## TiRa$_{2}$O$_{4}$ (#12)
DFT (r2SCAN) results
density: 7.05 g/cm³
energy above competing phases: 21 meV/atom
cohesive energy: 5.88 eV/atom

## GaInLi (#63)
DFT (r2SCAN) results
density: 5.51 g/cm³
energy above competing phases: 87 meV/atom
cohesive energy: 2.48 eV/atom
states at Fermi level: 0.29 per eV per atom

## HfTe$_{3}$ (#12)
rev-vdW-DF2 results
density: 7.70 g/cm³
energy above competing phases: 19 meV/atom
states at Fermi level: 0.33 per eV per atom

## GeMo$_{2}$Te$_{5}$ (#156)
rev-vdW-DF2 results
density: 7.05 g/cm³
energy above competing phases: 69 meV/atom
states at Fermi level: 0.05 per eV per atom